Relaxed structures from a DFT study of Mg on Zn's site at the Zn core of the 30° Shockley partial in ZnS (F-43m)

They can include metastable forms and reference structures, such as a clean host or a free molecule. Learned potentials proposed many of the starting structures, and made any amorphous part.

The defect in the dipole's cell (MgS288Zn287), relaxed in r2SCAN:
576
Lattice="20.4859 -18.6917 0.9476 19.2474 18.6917 -1.1336 0 0 15.2456" pbc="T T T"
Zn 12.669 9.67 -0.457
Zn 25.902 9.77 -0.529
S 12.692 12.03 -0.459
S 25.896 12.077 -0.49
S 21.555 5.833 -0.359
Zn 17.108 6.578 -0.359
Zn 23.733 6.64 -0.42
S 17.101 8.92 -0.396
S 23.714 8.958 -0.441
Zn 19.301 9.708 -0.392
S 19.315 12.043 -0.376
Zn 14.911 12.792 -0.389
Zn 21.52 12.844 -0.405
Zn 21.612 3.507 -0.269
S 21.553 15.174 -0.341
Zn 17.183 15.932 -0.305
S 24.001 -0.409 -0.07
Zn 19.605 0.386 -0.084
Zn 26.121 0.435 -0.08
Zn 12.992 0.328 -0.02
S 22.001 -3.505 0.095
Zn 17.557 -2.727 0.094
Zn 24.191 -2.748 0.122
S 15.39 -3.516 0.168
S 28.759 -3.443 0.235
Zn 28.739 -5.835 0.315
S 13.265 -6.65 0.354
Zn 11.035 -2.729 0.388
Zn 31.021 -2.805 0.534
Zn 8.856 -5.834 0.552
S 35.444 -3.55 0.623
S 8.84 -3.539 0.637
Zn 4.518 -2.706 0.741
S 4.585 -0.374 0.848
S 31.288 -0.446 0.776
S 37.781 -0.417 0.753
Zn 35.617 0.378 0.793
Zn 2.426 0.41 0.912
Zn 9.139 0.308 0.963
S 35.748 2.707 0.976
Zn 4.837 3.515 1.093
Zn 31.475 3.616 1.107
S 9.327 2.675 1.222
S 31.454 5.908 1.178
Mg 29.257 0.593 1.297
Zn 7.123 6.588 1.256
S 29.252 2.936 1.35
S 11.562 5.76 1.419
Zn 27.02 6.697 1.355
S 27.011 8.997 1.367
Zn 24.812 12.872 1.427
Zn 11.574 3.37 1.467
S 24.854 5.857 1.483
Zn 13.766 6.54 1.499
Zn 20.431 6.608 1.545
S 13.777 8.901 1.456
S 20.414 8.938 1.512
Zn 15.984 9.677 1.506
Zn 22.607 9.739 1.47
S 16.009 12.025 1.517
S 22.611 12.063 1.493
Zn 18.219 12.813 1.533
S 16.12 2.706 1.612
S 22.736 2.717 1.645
Zn 18.301 3.485 1.64
Zn 24.885 3.544 1.566
S 18.243 5.821 1.554
S 18.263 15.152 1.595
Zn 20.479 15.959 1.574
S 20.726 -0.401 1.838
Zn 16.312 0.373 1.823
Zn 22.885 0.393 1.826
S 14.168 -0.411 1.889
S 27.231 -0.424 1.865
S 23.085 -15.944 2.023
S 18.685 -3.507 2.007
S 25.336 -3.513 2.047
Zn 20.865 -2.733 1.99
Zn 18.711 -15.176 2.055
S 18.763 -12.845 2.125
S 25.375 -12.829 2.118
Zn 20.972 -12.056 2.1
S 20.984 -9.72 2.12
Zn 23.19 -8.952 2.128
S 16.555 -6.616 2.147
S 23.178 -6.61 2.094
Zn 25.382 -5.863 2.134
Zn 18.742 -5.834 2.091
Zn 27.538 -2.776 2.097
Zn 14.259 -2.728 2.07
Zn 14.418 -12.034 2.207
S 14.394 -9.728 2.247
S 27.622 -9.739 2.197
Zn 16.587 -8.934 2.165
S 29.849 -6.616 2.237
Zn 29.837 -8.99 2.287
Zn 12.158 -5.865 2.268
S 12.124 -3.581 2.257
Zn 9.97 -8.928 2.39
S 9.954 -6.629 2.44
Zn 32.077 -5.9 2.393
S 32.119 -3.538 2.456
Zn 34.358 -2.782 2.534
S 5.58 -3.505 2.633
Zn 7.796 -2.692 2.564
S 7.836 -0.387 2.748
S 34.511 -0.433 2.697
Zn 32.389 0.418 2.719
Zn 38.885 0.391 2.669
S 1.321 -0.393 2.81
Zn 5.707 0.407 2.759
Zn 34.701 3.522 2.892
S 5.931 2.747 3
S 32.486 2.73 2.993
Zn 8.203 3.434 3.113
Zn 30.348 6.684 3.099
S 8.221 5.807 3.169
Zn 28.112 3.659 3.272
S 28.137 5.942 3.256
Zn 10.447 6.54 3.307
S 10.455 8.915 3.259
Zn 25.902 9.77 3.283
S 25.897 12.077 3.322
S 12.766 2.668 3.415
S 14.911 5.802 3.416
Zn 23.733 6.64 3.391
S 17.101 8.92 3.415
S 23.714 8.958 3.37
Zn 12.669 9.669 3.356
Zn 19.302 9.707 3.419
S 12.694 12.028 3.356
S 19.316 12.043 3.435
Zn 14.913 12.791 3.423
Zn 21.52 12.844 3.406
S 26.006 2.745 3.48
Zn 14.953 3.451 3.496
Zn 21.612 3.507 3.542
S 21.555 5.833 3.453
Zn 17.108 6.577 3.452
S 21.553 15.174 3.471
Zn 17.184 15.932 3.508
S 19.441 2.714 3.56
S 10.933 -0.539 3.696
S 17.444 -0.401 3.745
Zn 19.604 0.386 3.73
Zn 26.121 0.436 3.74
S 23.998 -0.407 3.758
Zn 12.993 0.328 3.792
Zn 22 -15.169 3.933
S 21.999 -3.506 3.909
Zn 17.557 -2.727 3.906
Zn 24.19 -2.745 3.933
S 19.782 -15.965 3.954
S 22.063 -12.83 4.003
Zn 17.684 -12.053 4.038
Zn 24.281 -12.06 4.024
S 24.302 -9.712 4.038
Zn 19.881 -8.944 4.027
S 19.859 -6.612 3.999
Zn 22.054 -5.843 3.993
S 15.389 -3.516 3.98
S 28.743 -3.45 4.037
S 15.481 -12.851 4.103
S 17.682 -9.728 4.066
Zn 26.519 -8.962 4.094
S 26.523 -6.6 4.051
Zn 15.439 -5.831 4.056
Zn 28.735 -5.839 4.125
Zn 13.288 -8.951 4.162
S 13.264 -6.651 4.166
Zn 11.035 -2.729 4.199
S 11.08 -9.708 4.282
Zn 30.985 -2.784 4.346
Zn 8.856 -5.834 4.363
S 35.446 -3.552 4.438
S 8.84 -3.539 4.449
Zn 4.519 -2.706 4.552
S 31.165 -0.398 4.591
S 37.781 -0.417 4.568
Zn 35.619 0.381 4.613
S 4.585 -0.374 4.659
Zn 2.426 0.41 4.723
Zn 9.139 0.308 4.775
S 35.749 2.71 4.789
Zn 4.837 3.515 4.905
Zn 31.471 3.601 4.916
S 9.327 2.676 5.033
S 31.446 5.894 4.988
Zn 7.123 6.589 5.068
Zn 29.248 0.63 5.152
S 29.253 2.874 5.162
S 11.562 5.76 5.23
Zn 27.017 6.701 5.172
S 27.011 8.999 5.181
Zn 24.812 12.872 5.238
Zn 11.574 3.37 5.278
S 24.852 5.86 5.296
Zn 13.766 6.54 5.31
S 13.778 8.901 5.268
S 20.414 8.938 5.323
Zn 15.985 9.677 5.318
Zn 22.607 9.739 5.281
S 16.01 12.024 5.329
S 22.612 12.062 5.305
Zn 18.22 12.813 5.344
S 16.12 2.706 5.424
Zn 24.883 3.547 5.376
S 18.243 5.821 5.365
Zn 20.431 6.608 5.356
S 18.265 15.152 5.407
Zn 20.48 15.959 5.386
S 22.735 2.719 5.459
Zn 18.301 3.485 5.452
Zn 16.312 0.373 5.636
Zn 22.881 0.396 5.646
S 14.168 -0.412 5.701
S 20.724 -0.401 5.654
S 27.322 -0.386 5.663
S 23.085 -15.944 5.835
S 18.685 -3.507 5.82
Zn 20.865 -2.732 5.803
Zn 18.712 -15.174 5.867
S 18.764 -12.843 5.937
S 25.376 -12.829 5.93
Zn 20.973 -12.054 5.912
S 20.987 -9.717 5.932
Zn 23.193 -8.946 5.94
S 23.185 -6.602 5.905
Zn 18.741 -5.834 5.903
Zn 25.389 -5.847 5.944
S 25.355 -3.491 5.857
Zn 27.562 -2.757 5.908
Zn 14.259 -2.728 5.882
Zn 14.411 -12.04 6.018
S 27.623 -9.738 6.009
Zn 16.584 -8.937 5.976
S 16.554 -6.618 5.959
S 29.849 -6.614 6.048
S 14.391 -9.734 6.058
Zn 29.838 -8.989 6.099
Zn 12.159 -5.866 6.08
S 12.124 -3.581 6.069
Zn 9.97 -8.928 6.202
Zn 32.074 -5.889 6.2
S 9.954 -6.629 6.252
S 32.109 -3.522 6.255
Zn 34.354 -2.778 6.341
S 5.581 -3.504 6.444
Zn 7.796 -2.692 6.375
S 34.48 -0.427 6.498
Zn 32.351 0.426 6.53
Zn 38.887 0.392 6.481
S 1.322 -0.393 6.621
S 7.836 -0.387 6.56
Zn 5.708 0.408 6.57
Zn 34.699 3.523 6.704
S 5.932 2.748 6.811
S 32.483 2.733 6.806
Zn 8.204 3.435 6.924
Zn 30.35 6.681 6.91
S 8.221 5.808 6.981
Zn 28.116 3.644 7.081
S 28.142 5.928 7.062
Zn 10.447 6.541 7.119
S 10.456 8.917 7.07
Zn 25.901 9.772 7.096
S 25.896 12.078 7.134
S 12.765 2.668 7.226
S 14.911 5.801 7.227
Zn 23.731 6.641 7.204
S 17.102 8.919 7.226
S 23.713 8.959 7.182
Zn 12.669 9.673 7.165
Zn 19.302 9.707 7.23
S 12.692 12.034 7.162
S 19.317 12.042 7.246
Zn 14.912 12.794 7.233
Zn 21.521 12.844 7.218
S 26.008 2.747 7.288
Zn 14.952 3.451 7.308
S 21.554 5.835 7.265
Zn 17.108 6.577 7.264
S 21.555 15.174 7.282
Zn 17.183 15.933 7.317
S 19.441 2.715 7.372
Zn 21.611 3.509 7.355
S 10.932 -0.539 7.507
Zn 19.604 0.387 7.545
Zn 26.15 0.443 7.54
S 17.444 -0.4 7.558
S 24.024 -0.402 7.562
Zn 12.992 0.328 7.603
Zn 22.001 -15.167 7.744
S 22.006 -3.501 7.72
Zn 17.557 -2.727 7.718
Zn 24.197 -2.742 7.745
S 19.783 -15.964 7.766
S 22.063 -12.828 7.814
Zn 17.683 -12.052 7.849
Zn 24.282 -12.057 7.835
S 24.303 -9.709 7.849
Zn 19.882 -8.942 7.838
S 19.862 -6.61 7.811
Zn 22.057 -5.84 7.805
S 15.39 -3.517 7.791
S 15.479 -12.85 7.914
S 17.683 -9.727 7.877
Zn 26.52 -8.958 7.905
S 26.525 -6.595 7.862
Zn 15.439 -5.832 7.867
Zn 28.737 -5.836 7.936
S 28.749 -3.447 7.85
Zn 13.288 -8.953 7.973
S 13.265 -6.652 7.978
Zn 11.035 -2.729 8.011
S 11.08 -9.711 8.092
Zn 8.856 -5.834 8.175
S 35.443 -3.549 8.244
Zn 30.99 -2.782 8.159
S 8.84 -3.539 8.261
Zn 4.519 -2.705 8.363
S 31.176 -0.401 8.415
S 37.773 -0.415 8.374
Zn 35.607 0.381 8.414
S 4.587 -0.373 8.47
Zn 2.428 0.411 8.534
Zn 9.139 0.308 8.586
S 35.747 2.709 8.599
Zn 4.838 3.516 8.716
Zn 31.47 3.603 8.73
S 9.327 2.676 8.845
S 31.447 5.895 8.801
Zn 29.255 0.628 8.94
Zn 7.123 6.59 8.879
S 29.255 2.872 8.972
S 11.562 5.76 9.041
Zn 27.02 6.694 8.978
S 27.012 8.994 8.99
Zn 11.574 3.371 9.09
S 24.853 5.859 9.106
Zn 13.766 6.541 9.121
S 13.778 8.901 9.077
S 20.413 8.939 9.135
Zn 15.985 9.678 9.128
Zn 22.606 9.74 9.093
S 16.01 12.025 9.138
S 22.611 12.063 9.117
Zn 24.811 12.874 9.05
S 16.119 2.707 9.235
Zn 24.885 3.547 9.188
S 18.242 5.822 9.177
Zn 20.43 6.609 9.168
Zn 18.22 12.813 9.155
S 18.265 15.152 9.215
Zn 20.48 15.96 9.196
S 22.737 2.719 9.269
Zn 18.3 3.486 9.263
Zn 16.31 0.374 9.447
S 14.167 -0.412 9.512
S 20.735 -0.398 9.462
S 27.33 -0.384 9.474
Zn 22.896 0.396 9.451
S 23.086 -15.943 9.646
S 18.689 -3.505 9.631
Zn 20.869 -2.73 9.614
Zn 18.71 -15.173 9.677
S 18.764 -12.843 9.748
S 25.376 -12.828 9.741
Zn 20.973 -12.053 9.723
S 20.987 -9.716 9.743
S 23.186 -6.6 9.717
Zn 18.743 -5.833 9.714
S 25.358 -3.489 9.669
Zn 27.566 -2.755 9.72
Zn 14.259 -2.729 9.693
Zn 14.412 -12.039 9.831
S 27.623 -9.736 9.819
Zn 16.585 -8.936 9.788
Zn 23.193 -8.944 9.751
S 16.556 -6.617 9.77
Zn 25.391 -5.846 9.757
S 14.392 -9.732 9.87
Zn 29.838 -8.988 9.91
S 29.85 -6.613 9.859
Zn 12.158 -5.866 9.891
S 12.124 -3.581 9.88
Zn 9.97 -8.93 10.012
Zn 32.076 -5.891 10.011
S 9.954 -6.631 10.063
S 32.114 -3.525 10.066
Zn 34.357 -2.777 10.152
Zn 7.796 -2.692 10.187
S 5.58 -3.503 10.256
S 34.487 -0.427 10.309
Zn 32.359 0.425 10.343
Zn 38.887 0.393 10.285
S 1.322 -0.393 10.43
S 7.836 -0.386 10.371
Zn 5.708 0.408 10.382
Zn 34.7 3.524 10.514
S 5.932 2.748 10.623
S 32.484 2.733 10.618
Zn 8.203 3.435 10.736
Zn 30.35 6.681 10.723
S 8.221 5.808 10.792
Zn 28.118 3.645 10.891
S 28.142 5.929 10.871
Zn 10.447 6.541 10.93
S 10.455 8.916 10.881
Zn 25.901 9.772 10.904
S 25.896 12.078 10.944
S 12.765 2.668 11.038
S 14.91 5.802 11.038
Zn 23.731 6.641 11.014
S 17.101 8.92 11.038
S 23.714 8.958 10.993
Zn 12.669 9.669 10.975
Zn 19.301 9.708 11.042
S 12.694 12.029 10.97
Zn 14.913 12.792 11.043
Zn 21.52 12.845 11.03
S 26.01 2.747 11.1
Zn 14.952 3.452 11.119
S 21.554 5.835 11.075
Zn 17.107 6.578 11.076
S 19.316 12.044 11.058
S 21.553 15.175 11.093
Zn 17.186 15.933 11.127
S 19.441 2.715 11.182
Zn 21.611 3.509 11.164
S 10.932 -0.539 11.319
Zn 19.604 0.388 11.35
S 17.444 -0.4 11.366
S 24.032 -0.401 11.373
Zn 12.992 0.328 11.415
Zn 26.159 0.445 11.353
S 22.01 -3.5 11.531
Zn 17.557 -2.726 11.528
S 19.783 -15.964 11.575
Zn 22.001 -15.167 11.555
S 22.064 -12.828 11.625
Zn 24.282 -12.057 11.646
Zn 19.882 -8.941 11.65
S 19.863 -6.609 11.622
Zn 22.059 -5.839 11.616
S 15.39 -3.516 11.602
Zn 24.201 -2.741 11.558
S 15.48 -12.85 11.726
Zn 17.684 -12.051 11.661
S 17.683 -9.726 11.688
S 24.304 -9.709 11.66
Zn 26.52 -8.957 11.716
S 26.526 -6.594 11.674
Zn 15.439 -5.831 11.678
Zn 28.738 -5.836 11.748
S 28.751 -3.446 11.663
Zn 13.288 -8.952 11.785
S 13.265 -6.652 11.789
Zn 11.035 -2.729 11.822
S 11.08 -9.711 11.904
Zn 8.856 -5.834 11.986
Zn 30.993 -2.784 11.969
S 35.447 -3.551 12.053
S 8.84 -3.539 12.072
Zn 4.518 -2.705 12.175
S 31.185 -0.404 12.226
S 37.785 -0.417 12.182
Zn 35.624 0.383 12.217
S 4.585 -0.373 12.282
Zn 2.426 0.411 12.345
Zn 9.139 0.308 12.398
S 35.751 2.711 12.408
Zn 4.837 3.516 12.527
Zn 31.472 3.602 12.543
S 31.447 5.895 12.614
Zn 29.262 0.631 12.725
S 9.327 2.676 12.656
Zn 7.123 6.589 12.69
S 29.255 2.875 12.785
Zn 27.017 6.7 12.784
S 27.011 8.999 12.798
Zn 11.574 3.37 12.901
S 11.562 5.76 12.853
S 24.853 5.859 12.916
Zn 13.766 6.541 12.933
S 13.777 8.901 12.89
S 20.413 8.939 12.947
Zn 15.984 9.678 12.941
Zn 22.607 9.74 12.904
S 22.611 12.063 12.928
Zn 24.812 12.873 12.861
S 16.12 2.707 13.046
Zn 24.883 3.546 13
S 18.242 5.822 12.988
Zn 20.431 6.608 12.979
S 16.009 12.026 12.951
Zn 18.219 12.814 12.967
S 18.263 15.153 13.028
Zn 20.478 15.96 13.008
S 22.735 2.719 13.078
Zn 18.301 3.486 13.074
S 14.168 -0.411 13.324
S 20.727 -0.4 13.269
S 27.343 -0.379 13.298
Zn 16.312 0.374 13.257
Zn 22.884 0.396 13.252
S 18.686 -3.507 13.441
Zn 20.866 -2.731 13.423
S 23.085 -15.944 13.457
Zn 18.713 -15.173 13.488
Zn 20.974 -12.052 13.534
S 23.188 -6.599 13.529
Zn 18.742 -5.834 13.525
S 25.363 -3.487 13.483
Zn 27.572 -2.756 13.537
Zn 14.259 -2.728 13.504
S 18.766 -12.842 13.559
S 25.376 -12.828 13.552
Zn 14.412 -12.039 13.643
S 20.988 -9.716 13.554
S 27.623 -9.738 13.63
Zn 16.585 -8.936 13.599
Zn 23.194 -8.944 13.563
S 16.555 -6.618 13.581
Zn 25.392 -5.845 13.569
S 14.392 -9.733 13.681
Zn 29.838 -8.989 13.721
S 29.85 -6.614 13.671
Zn 12.159 -5.865 13.702
S 12.124 -3.581 13.691
Zn 9.97 -8.928 13.823
Zn 32.079 -5.899 13.819
S 9.954 -6.629 13.874
S 32.123 -3.537 13.869
Zn 34.362 -2.778 13.961
Zn 7.796 -2.692 13.998
S 5.58 -3.504 14.067
S 34.516 -0.43 14.109
Zn 32.392 0.42 14.141
Zn 38.886 0.392 14.1
S 1.321 -0.393 14.243
S 7.836 -0.387 14.183
Zn 5.707 0.408 14.193
Zn 34.701 3.523 14.326
S 5.931 2.747 14.434
S 32.487 2.732 14.43
Zn 8.203 3.434 14.547
Zn 30.349 6.685 14.535
S 8.221 5.807 14.603
Zn 28.113 3.661 14.704
S 28.137 5.943 14.677
Zn 10.447 6.54 14.741
S 10.455 8.915 14.692
S 12.765 2.668 14.849
S 26.007 2.743 14.91
Zn 14.953 3.452 14.931
S 14.91 5.802 14.85
S 19.441 2.715 14.993
S 10.932 -0.539 15.13
S 17.444 -0.4 15.178
S 19.782 -15.965 15.387
Zn 22.001 -15.168 15.367
S 22.063 -12.829 15.436
S 19.86 -6.612 15.433
Zn 22.055 -5.843 15.427
S 15.482 -12.85 15.537
Zn 17.685 -12.052 15.472
Zn 24.282 -12.059 15.457
S 17.683 -9.727 15.499
S 24.303 -9.711 15.472
Zn 26.52 -8.96 15.527
Zn 19.882 -8.943 15.461
S 26.527 -6.597 15.485
Zn 15.439 -5.831 15.489
Zn 13.289 -8.951 15.596
S 11.08 -9.707 15.715
